Computed values

[HSE06 on r2SCAN geometries] amorphous oxide with a metal composition of In:Ga:Zn = 1:3:6, O atom (bonded to 2 Ga and 1 Zn; 2.89 Å from the defect) at an O vacancy holding two H (charge 0; as two H on metals; the missing O was bonded to 1 Ga and 3 Zn; nearest metals Zn at 2.0 Å, Zn at 2.1 Å, Ga at 2.6 Å, Zn at 2.8 Å and Zn at 3.3 Å) (remark: such values missed their lab check; a learned potential made the glass): quadrupole coupling C_Q of ¹⁷O = 5.77 MHz